Computed values

[r2SCAN+rVV10] HfSSe in P3m1 (remark: doubtful: it includes the strain energy of another functional's geometry): enthalpy of formation = -1.7 eV/atom
[PBE+D3(BJ)] CuGaCl₄ in P2/m: softest optical mode frequency at q = 0 (negative if unstable) = -34.79 cm⁻¹
[GFN1-xTB (tight binding)] In8P3As5 in Pm, +2% biaxial strain in the (001) plane, other dimensions held: total energy per atom referenced to zero strain = 8.596 meV/atom, mean in-plane stress σ∥ (positive = tensile) = 2.403 GPa
[r2SCAN meta-GGA] Mg₂Cd₂SeTe₃ in C2: atomic volume = 33 Å³ per atom
[SevenNet-0 (machine-learned potential)] SnSe₂, free-standing 2D crystal: average in-plane Young's modulus of the sheet = 33.60 N/m
[rev-vdW-DF2] B₆N₅As in R32 (remark: doubtful): CBM effective mass = 0.73 m_0
[DFT (PBEsol)] monoclinic wolframite ScNbO₄, -1% biaxial strain in the (001) plane (remark: doubtful): orientationally averaged effective hole mass (harmonic average) = 2.638 m_0
[DFT (PBEsol)] PdNiIn₃ in P3m1, -1.5% uniaxial strain along [0001]: average DOS within approximately ±0.2 eV of the Fermi level = 0.314 states/eV per atom, applied uniaxial stress (σ > 0 for tension) = -2.700 GPa
[MACE-MPA-0 (machine-learned potential)] InIO₃ in P6₃: softest optical mode frequency at q = 0 (negative if unstable) = -389.2 cm⁻¹
[DFT (PBEsol)] Ti₂CO₂ in I-4m2, at 3 GPa: lattice parameter along the a axis = 3.255 Å, unit-cell edge length c = 11.22 Å, D_calc = 3.905 g/cc, mean NN distance = 1.868 Å
[DFT (PBEsol)] Ba2ZrTiO6 in P4/mmm, -1% biaxial strain in the (110) plane (remark: doubtful): orientationally averaged effective hole mass (harmonic average) = 1.276 m_0
[rev-vdW-DF2] TaMoS₂Se₂ in P3m1: atomic volume = 20 Å³ per atom
[r2SCAN meta-GGA] Re2CoB2 in P4/mbm: average DOS within approximately ±0.2 eV of the Fermi level = 0.604 states/eV per atom
[DFT (PBEsol)] CoNiCu in I4mm, -1% uniaxial strain along [110]: average lateral strain = 0.387 %
[WC] SnIn in C2/m: average DOS within approximately ±0.2 eV of the Fermi level = 0.471 states/eV per atom, average Fermi velocity = 13.07 10⁵ m/s
[MACE-MPA-0 (machine-learned potential)] Au₃AgSn₄ in Pmma: enthalpy of formation = -0.1 eV/atom